Computed values

1. ordered NbI2.25Cl0.75 (P1, No. 1): r²SCAN+D4 calculated band gap 0.6 eV